Formula	Space group	Case	Method	DOS within ~0.4 eV of E<sub>F</sub> [states/eV per atom]
tetragonal Ca<sub>2</sub>PdIn	P4/mmm	Cd on the In site (Cd<sub>In</sub>), 1 in every 8 substituted	HSEsol	0.407